Compound  System  Method  Mean distance between bonded manganese and carbon atoms [Å]  Mean distance between bonded manganese and silicon atoms [Å]  Minimum intermolecular O–C distance [Å]  Minimum intermolecular Cl–C distance [Å]  Shortest intermolecular O···O distance [Å]  Minimum intermolecular Mn–Cl distance [Å]
solid Mn(SiCl3)(CO)5  molecular crystal, space group P21/c, 8 formula units per primitive cell  rev-vdW-DF2  1.841  2.385  3.16  3.49  2.94  4.19